Within our DFT code (PBE), Os/Ir/Ru(0001) at 190 °C and 10000 Pa (remark: counted from water less hydrogen) is found to have a ΔE(O*) of -0.22 eV.
Within VASP (RPBE), the (0001) surface of osmium at 100 Pa and 250 °C (remark: counted from water less hydrogen) is found to have a ΔE(O*) of 0.07 eV.